Crystal & Symmetry & System & Method & Remark & Result \\
\hline
a free-standing (001) film of 6 cation layers cut from tetragonal (P42/nmc) Hf0.5Zr0.5O2 & - & indexed on a 3.6 × 3.6 × 5.2 Å cell, Hf and Zr in alternate planes, with 4 H2O taken up on each face per 26 Å² cell & LDA on r²SCAN+rVV10 geometries & not checked against measurements; the film left that phase as it relaxed, and what it became depends on the search; some molecules are loosely bound and turn easily; sensitive to the arrangement of H & unsigned vacuum potential jump ΔV$_{vac}$ between opposite faces 0.00 eV \\
near-interfacial V_O defect with one H atom added, a-SiO$_2$ on a-InGaZnO$_4$, model #2 & - & 0.4 Å into the amorphous SiO2 from interface 1 & HSE06 & one site in one model & net spin moment of the cell at charge +1 0.00 μB; shortest bond length of the H atom, to Si, charge state +1 1.523 Å; IAO partial charge on H (charge state +1) -0.23 e \\
amorphous In-Ga-Zn-O (In:Ga:Zn = 10:1:1) & - & In atom (with a share of the trapped electrons; neighbours O at 2.11, 2.11, 2.14 and 2.33 Å; nearest metal In at 3.01 Å; 2.08 Å from the defect) at an O vacancy (charge 0; the missing O was bonded to 4 In; nearest metals In at 1.9 Å, In at 2.1 Å, In at 2.3 Å, In at 2.3 Å and In at 3.4 Å) & HSE06 on r²SCAN geometries & such values missed their lab check, which had only other elements; a learned potential made the glass & ¹¹⁵In NQCC (C_Q) 209 MHz; electric field gradient asymmetry parameter 0.34 \\
isolated Ne⁰–Co⁰ atom pair & - & lowest electronic state found, relative to the separate atoms & scalar-relativistic PBE0 & not checked against measurements & energy relative to the separated atoms at R = 0.45 Å 729.6 eV; energy relative to the separated atoms at R = 0.5 Å 523.3 eV; energy relative to the separated atoms at R = 0.6 Å 289.5 eV; energy relative to the separated atoms at R = 0.7 Å 173.5 eV; energy relative to the separated atoms at R = 0.8 Å 108.9 eV; energy relative to the separated atoms at R = 0.9 Å 68.56 eV \\
Mg at the Cu(111)/Ru(0001) coincidence interface & - & one solute atom per 0.72 nm², matched at 13:12 surface cells, rotated by 16.1°, Ru strained by -2.7% and -2.7% & r2SCAN & this method missed its lab check; an idealized interface, with no sites tried inside the Ru; the conductor would break within itself first & change in ideal work of separation per segregant atom, Rice-Wang thermodynamic model, segregant on the Ru fracture surface (negative if embrittling) -0.38 eV; solute-induced change in work of separation, with the solute on the Ru side after fracture -0.08 J/m² \\
Pca2₁ ZrO$_2$ with 3.12% Si on the cation sites & - & stress-free, one quasi-random Zr31SiO64 cell, single domain, axis 1 the long one and 3 along the polarization as counted from fluorite & PBEsol & not checked against measurements & stiffness matrix element C11 323 GPa; stiffness matrix element C22 351 GPa; stiffness matrix element C33 360 GPa; stiffness matrix element C23 121 GPa; stiffness matrix element C13 101 GPa; stiffness matrix element C12 121 GPa \\
Mo(CH2CHCH2)Cp(CO)2 adsorbed on Mo(110) precovered with 11.4 H per nm² & - & 1.75 nm² cell & rev-vdW-DF2 & this method missed its lab check on clean surfaces; an adsorbed state may be short-lived; it may split as it lands & change in adsorption energy relative to the clean surface (positive = weaker binding) 1.79 eV \\
Pca2_1 ZrO$_2$:(Ga,Sc) with 6.25% Ga and 6.25% Sc on the cation sublattice and 3.12% charge-compensating V_O on the O sublattice & - & stress-free, one quasi-random Zr28Ga2Sc2O62 cell, single domain, axis 1 the long one and 3 along the polarization as counted from fluorite & r2SCAN & not checked against measurements; the polar phase is strongly distorted & stiffness matrix element C11 281 GPa; stiffness matrix element C22 371 GPa; stiffness matrix element C33 371 GPa; stiffness matrix element C23 131 GPa; stiffness matrix element C13 97 GPa; stiffness matrix element C12 125 GPa \\
diamond cubic Si & Fd-3m & interstitial Re, in its lowest form at each charge & HSE06 & - & relaxation volume at charge -1, Fermi level at the top of the valence band -1.8 Å³; V$_{rel}$ (q = -1, E$_F$ = CBM) 1.0 Å³; gradient of formation energy against tensile biaxial strain, (001) plane, charge -1, p-type limit (E$_F$ at VBM) 14 meV/%; rate of change of formation energy with axial tensile strain, stress applied along [110] only, charge -1, electron chemical potential at the valence band maximum 6 meV/% \\
amorphous SiO$_2$ with 4.1 OH/nm² & - & reaction O-H* + Ru(EtCp)2 → O-Ru(EtCp)* + EtCpH (Ru(EtCp)2 = bis(ethylcyclopentadienyl)ruthenium) at a full inhibitor layer of butyl(dimethylamino)dimethylsilane (bound by SiMe2(nBu)(NMe2) + H* → SiC6H15* + C2H7N; 2.1 per nm²), 1.45 nm² cell & rev-vdW-DF2//r²SCAN+rVV10 & not checked against measurements; one patch of a glass that a learned potential made; the slab has a lower form & ΔE, separated reactants → adsorbed products 1.50 eV \\
otherwise clean Ge(001)-2×1 under +1.5% in-plane strain & - & reaction SiH2* → SiH* + H* (decomposition of an adsorbed fragment; the group's H moves to a surface Ge atom that is bonded to its site) bridging neighbouring atoms of two dimers in one row (Ge and Ge), 2.64 nm² cell & transition-state theory on r²SCAN+rVV10 & this method missed its lab check on barriers; a state with two lone dangling bonds may have a lower, spin-polarized form & log10(k/s⁻¹) at 300 °C 4.7; log10(k/s⁻¹) at 400 °C 6.0; log10(k/s⁻¹) at 500 °C 6.9 \\
InGaZnO$_4$ in a low-density amorphous state at 5.24 g/cm³ & - & O atom (bonded to 2 Ga and 1 Zn; 2.96 Å from the defect) at an O vacancy holding one H (charge -1; as H on metal; the missing O was bonded to 1 In, 1 Ga and 1 Zn; nearest metals Zn at 1.6 Å, Ga at 2.1 Å, In at 2.7 Å, In at 3.6 Å and In at 3.7 Å) & r2SCAN & not checked against measurements; a learned potential made the glass; metals trap two of the electrons, and in HSE06 such forms are almost never as stable as charge +1; includes a lasting rearrangement of the glass; without the cell's charged background, about 0.2 eV higher per unit of positive charge; with the core hole its sign may differ & O 1s binding energy shift in the initial-state approximation, relative to the O mean in the pristine film 0.50 eV; ΔE$_B$(O 1s, initial state) with respect to the same site in the defect-free cell 0.09 eV \\
the reaction MoNCl* + H* → MoN* + HCl* on Mo/N-terminated β-Mo2N(001) & - & - & harmonic transition-state theory on r²SCAN+rVV10//rev-vdW-DF2 & the same calculation in rev-vdW-DF2 missed its lab check on barriers; probably too high; only an estimate, as no saddle converged & log10 of the forward rate constant in s⁻¹ at 200 °C, per site at unit coverages -32.3; log10 of the forward rate constant in s⁻¹ at 300 °C, per site at unit coverages -24.2; log10 of the forward rate constant in s⁻¹ at 400 °C, per site at unit coverages -18.5; base-10 logarithm of the per-site reverse rate constant in s⁻¹ at 300 °C and unit coverages -0.6 \\
the gas-phase dissociative electron attachment e⁻ + GeMe(OMe)3 → Ge(OMe)3 + CH3⁻ & - & - & PBE0-D3(BJ)//ωB97X-D3(BJ) & not checked against measurements & thermochemical threshold E$_{th}$(0 K) 3.40 eV \\
clean monoclinic ZrO$_2$(-111) slab & - & Cl atom (in Cl2Hf; bonded to Hf) of the adsorbed product of the step HfCl3* → HfCl2* + Cl* (earlier: HfCl4 dissociates at its bond to Cl), coverage 0.75 per nm² & HSE06 ΔSCF on r²SCAN+rVV10 geometries & not checked against measurements; the product may have lower forms & Cl 2p3/2 XPS chemical shift referenced to the Cl atom bonded to Hf in the free HfCl$_4$ molecule -2.10 eV \\
regular Si-N bond near the interface of nitrided SiO2 on the polar faces of 4H-SiC & - & 0.3 Å into the amorphous SiO2 from interface 1, the Si face, (0001), of 4H-SiC against nitrided SiO2, total charge 0, reaction: Si-N + H2 → Si-H + H-N & HISS & one path at one site in one model; not checked against measurements & total-energy change from initial to final state 0.66 eV \\